Simulation summary

Formula  Symmetry  Functional  Mean atomic volume [A^3/atom]
Li4Si2S3  P-3m1  r2SCAN  17.5
NbNi4Ir  F-43m, no. 216  PBE  12.3
CaAl6  Cmmm, no. 65  r2SCAN  19.6
W2MoC3  R32  r2SCAN  10.4